Calculated properties

According to DD-PBE0 on HSE06 geometries, a carbon-on-aluminum substitution in wurtzite aluminium nitride (charge -2, spin 1/2, about Cs symmetry, nucleus: Al with 4 N at 1.86 to 1.90 Å, 2.95 Å from the atom with the most spin, mean of 2 alike) (remark: this charge is never the stable one; the isotropic part lacks core polarization) has an isotropic ²⁷Al hyperfine coupling a of 18.1 MHz and an axial ²⁷Al hyperfine coupling b (A∥ = a + 2b) of 2.07 MHz.